First-principles data

Compound  Functional  Remark  Result
film of largely disordered AlMg on hafnium oxide, with 2 O/nm² at the interface  r2SCAN with HSE06 band edges  a learned potential made the glass; doubtful  hole Schottky barrier 4.545 eV
Ta0.9La0.1O1.75N0.44 in contact with 4H-SiC  r2SCAN with hybrid band edges  a learned potential made the glass  valence band discontinuity (barrier for holes) 1.279 eV
film of crystalline Ti3Hf on zirconia, with 4.5 O/nm² at the interface  r2SCAN with HSE06 band edges  a learned potential made the glass; doubtful  hole Schottky barrier 4.278 eV
amorphous Sr0.8Al0.2O0.8N0.2 on 4H-SiC  r2SCAN with hybrid band edges  a learned potential made the glass  valence band discontinuity (barrier for holes) 0.049 eV
FeW on amorphous ZrO2  r2SCAN with HSE06 band edges  a learned potential made the glass; doubtful  hole Schottky barrier 3.745 eV
film of Co3In on hafnium silicate  r2SCAN with HSE06 band edges  a learned potential made the glass; doubtful  hole Schottky barrier 4.467 eV
amorphous Hf0.7La0.3O1.59N0.18 on GaN  r2SCAN with hybrid band edges  a learned potential made the glass  valence band discontinuity (barrier for holes) 0.204 eV
largely disordered Ca3Mo on amorphous ZrO2  r2SCAN with HSE06 band edges  a learned potential made the glass; doubtful  hole Schottky barrier 4.363 eV
film of crystalline MoTaC2 on hafnium oxide, with 4.5 O/nm² at the interface  r2SCAN with HSE06 band edges  a learned potential made the glass; doubtful  hole Schottky barrier 3.827 eV
amorphous Nb0.8Pr0.2O2.3 on GaN  r2SCAN with hybrid band edges  a learned potential made the glass; 4f levels left out  valence band discontinuity (barrier for holes) 0.966 eV
single-layer bismuth oxyiodide in contact with platinum ditelluride  r2SCAN+rVV10 with HSE06 band edges  this method failed a lab check: a barrier's change between two contacts, against spectra  hole Schottky barrier 2.287 eV
SiZnO3 in contact with gallium nitride  r2SCAN with hybrid band edges  a learned potential made the glass  valence band discontinuity (barrier for holes) 1.506 eV